At the LAK + Landauer transport level, Sc solute at the Ir Σ5(210)[001] STGB (fcc) (substitutional at Ir site, 3.03 solute atoms/nm²) (remark: the same calculation in r2SCAN missed its lab check on pure metals' clean boundaries; may not be converged) shows a solute contribution to the specific grain boundary resistance of 0.179 fΩ m², a specific resistance of 0.664 fΩ m², a mean reflection coefficient for electrons of 57.3 % and an area-normalized Landauer conductance of 0.8624 ×10¹⁵ S/m².

According to LAK + Landauer transport, Ru substituting for Ni at the Σ3 (112)[1-10] symmetric tilt grain boundary in CsCl-type NiAl (2.49 solute atoms per nm²) (remark: the same calculation in r2SCAN missed its lab check on pure metals' clean boundaries; may not be converged) has a solute contribution to the specific grain boundary resistance of 0.187 fΩ m², a specific resistance of 0.493 fΩ m², a mean reflection coefficient for electrons of 34.0 % and an area-normalized Landauer conductance of 0.6897 ×10¹⁵ S/m².